Simulation summary

When a neutral O interstitial in rock-salt AgCl (Fm-3m) (32-atom cell, Cl-rich) is calculated with SevenNet-0 (machine-learned potential), the ΔEf is 1.07 eV.
We ran DFT-PBE on a neutral Si vacancy (site 1 of 4) in Ge2Si (Pm) (24-atom cell, Si-rich) and found that its ΔEf is 2.25 eV.
We ran DFT-PBEsol on the Mg_i× defect in MgZnO2 (No. 156) (relative to the pure elements, supercell of 36 atoms) and found that its ΔEf is 0.89 eV.
When the P_As× defect (site 3 of 3) in Ga4As3P (No. 8) (relative to the pure elements, supercell of 32 atoms) is calculated with MACE-MPA-0 (machine-learned potential), the ΔEf is -0.13 eV.
We ran DFT-PBEsol on the Ni_Sc× defect in C15 ScNi2 (24-atom supercell, Ni-rich conditions) and found that its ΔEf is -0.55 eV.
We ran PET-OMAD-S (machine-learned potential) on the V_Pb× defect in PbSiGe2 (No. 160) (relative to the pure elements, supercell of 28 atoms) and found that its ΔEf is 0.45 eV.
We ran DFT-PBEsol on the O_i× defect in CeAs (No. 225) (32-atom supercell, As-rich conditions) and found that its ΔEf is -3.39 eV.
When the V_Sn× defect (site 3 of 3) in Sn3GeO8 (No. 47) (relative to the pure elements, supercell of 24 atoms) is calculated with DFT-r2SCAN (remark: doubtful: it includes the strain energy of another functional's geometry), the ΔEf is 13.49 eV.
We ran revPBE on a neutral Fe vacancy in LaFe4P12 (Im-3) (34-atom cell, from the pure elements) (remark: doubtful: it includes the strain energy of another functional's geometry) and found that its ΔEf is 3.63 eV.
We ran MACE-MPA-0 (machine-learned potential) on the V_O× defect (site 6 of 6) in MgZn2O3 (No. 156) (relative to the pure elements, supercell of 48 atoms) and found that its ΔEf is 4.93 eV.
When the V_La× defect in hexagonal La2O3 (No. 164) ((0001) biaxial strain ε = +1.5%, 30-atom cell, La-rich limit) is calculated with PET-OMat-S (machine-learned potential), the ΔEf is 11.84 eV.
We ran DFT (LDA) on the V_Ni× defect (site 1 of 2) in Ti6Ni7Ga16 (No. 225) (relative to the pure elements, supercell of 29 atoms) (remark: doubtful: it includes the strain energy of another functional's geometry) and found that its ΔEf is 1.29 eV.